Calculated properties

Crystal & Symmetry & Case & Functional & Remark & Result \\
\hline
cubic lanthanum oxide & Ia-3 & Ar_i center & r2SCAN & the guest may have taken a host atom's site & shortest Ar–O bond length, q = +2 2.74 Å \\
single interstitial Pt atom in a-Ru70Ta30 & - & atom relaxed after insertion at the largest voids, unweighted mean over sites & RPBE on r2SCAN geometries & the same calculation in r2SCAN missed its lab check; a learned potential made the glass; single hops understate the barrier to diffusion & activation energy of the lowest-barrier elementary jump 1.79 eV \\
NH2-functionalized Si(100)-(2×1) with one NH2/H pair on each dimer, identically oriented throughout the row & - & reaction N-H* + SiH2(NEt2)2 → N-SiH2(NEt2)* + HNEt2 (first ligand exchange), 1.18 nm² supercell & r2SCAN+rVV10 & crowded by its periodic images & TS bond length of the new H-N bond 1.10 Å; TS bond length of the new Si-N bond 2.72 Å; saddle-point distance R(N···H) of the bond broken in the reaction 1.59 Å; saddle-point distance R(Si···N) of the bond broken in the reaction 1.96 Å \\
a-GaZnO (Ga:Zn = 1:2) & - & O atom (bonded to 1 Ga and 3 Zn; 3.59 Å from the defect) at interstitial H (charge +1; as a hydroxyl; nearest metals Zn at 2.5 Å, Ga at 2.5 Å, Zn at 2.6 Å, Zn at 2.9 Å and Zn at 3.1 Å) & HSE06 on r2SCAN geometries & such values missed their lab check; a learned potential made the glass; the sign means little, as η is near 1 & oxygen-17 quadrupolar coupling C_Q -3.03 MHz \\
adsorbate-free Cu(110) & - & recoil ejection of Cu from the surface, Cu recoil launched 50° from the outward surface normal at a random unobstructed azimuth, the Cu being outermost with 7 Cu-Cu bonds to the surface, 0.72 nm² simulation cell, 0 K & r2SCAN molecular dynamics & not checked against measurements; may be off, as the trajectory didn't conserve energy well & outward kinetic energy of the emitted copper atom far from the surface, estimated for a recoil of 10.89 eV 0.01 eV \\
amorphous In-Ga-Zn oxide (In:Ga:Zn = 2:1:3) & - & Zn atom (bonded to 4 O; 3.10 Å from the defect) at an O vacancy holding one H (charge -1; as H on metal; the missing O was bonded to 3 In and 1 Zn; nearest metals In at 2.0 Å, Zn at 2.4 Å, In at 2.4 Å, In at 2.5 Å and Zn at 2.9 Å) & HSE06 on r2SCAN geometries & such values missed their lab check; a learned potential made the glass; metals trap two of the electrons, and in HSE06 such forms are almost never as stable as charge +1; includes a lasting rearrangement of the glass & ⁶⁷Zn C_Q 31.5 MHz \\
single interstitial Bi atom in a-La2O3 & - & charge q = +5, E_F − E_VBM = E_g/2, mean of the per-cell minimum-energy sites & r2SCAN & not checked against measurements; a learned potential made the glass; the glass settled further in some cells; charge or spin leaves the guest in some cells & heat of solution relative to bulk Bi 3.81 eV; solution energy relative to an isolated Bi atom 1.53 eV \\
monoclinic zirconia & P21/c & Nb_Zr-Cl_O, charge 0, spin 1, on the O site with 3 Zr at a mean 2.09 Å, about C1 symmetry, nucleus: Nb with 6 O at 2.11 to 2.24 Å and 1 Cl at 2.36 Å, part of the defect and with the most spin & PBEsol on HSE06 geometries & - & ∫(ρ↑ − ρ↓) dV over the atom's Voronoi cell 1.231 electrons \\